Computed values

We ran r²SCAN+rVV10 on Ba3AlP3 in P21/c and found that its field gradient Vzz (Al) is 1.50 ×10²¹ V/m², its field gradient's asymmetry (Al) is 0.32, its quadrupole coupling size (Al) is 5.31 MHz and its highest NQR line (Al) is 1.56 MHz.
We ran DFT-r2SCAN on Hf2NiGe in P21/m and found that its field gradient Vzz (Ni) is -2.05 ×10²¹ V/m², its field gradient's asymmetry (Ni) is 0.45, its quadrupole coupling size (Ni) is 8.05 MHz, its highest NQR line (Ni) is 4.16 MHz, its field gradient Vzz (Ge) is -1.92 ×10²¹ V/m² and its field gradient's asymmetry (Ge) is 0.23.